First-principles data

zinc-blende CdSe [F-43m], ε = +3% along [110], all other strain components zero; optB86b-vdW; softest optical mode frequency at q = 0 (negative if unstable) 153.5 cm⁻¹
orthorhombic Pb3O4 [Pbam]; r²SCAN; softest optical mode frequency at q = 0 (negative if unstable) 31.53 cm⁻¹; relative permittivity ε_r (electronic contribution, averaged over directions) 5.906; direction-averaged n(0) 2.430 [experimental value: Pb3O4 (minium): refractive index = 2.42 (at 589 nm, single listed value)]
monoclinic TeSe2 [C2]; HSE06+D3; softest optical mode frequency at q = 0 (negative if unstable) 95.46 cm⁻¹
Ca4ZnO5 [I4], +3.6% shear strain between [001] and [110]; HSE; softest optical mode frequency at q = 0 (negative if unstable) 98.08 cm⁻¹